Calculated properties

Task: estimate the transition-state theory on HSE06-D3(BJ)//r2SCAN+rVV10 result for the reaction O-H* + Hf(NMe2)4 → O-Hf(NMe2)3* + HNMe2 (Hf(NMe2)4 = tetrakis(dimethylamido)hafnium) at a full inhibitor layer of imidazole (bound by imidazole + OH* → C3H3N2* + H2O; 3.3 per nm²), less one molecule per cell, on amorphous HfO2 with 6.7 OH per nm² (1.19 nm² cell, gas at 10 Pa) (remark: not checked against measurements; from a constrained structure, not a true saddle; one patch of a glass that a learned potential made; with estimated vibrations).
Answer: log10 of the net turnover frequency in s⁻¹ at 150 °C, neglecting competing reactions 4.1, log10 of the net turnover frequency in s⁻¹ at 250 °C, neglecting competing reactions 4.1 and log10 of the net turnover frequency in s⁻¹ at 350 °C, neglecting competing reactions 3.8